Calculated properties

| Crystal | Case | Functional | Remark | ¹⁷O QCC (C_Q) [MHz] |
|---|---|---|---|---|
| amorphous gallium-zinc oxide (2:1 Ga:Zn) | O atom (bonded to 1 Ga and 2 Zn at 1.84 to 1.95 Å), defect-free, melt-quenched sample 4 | HSE06 on r²SCAN geometries | such values missed their lab check; a learned potential made the glass | 5.43 |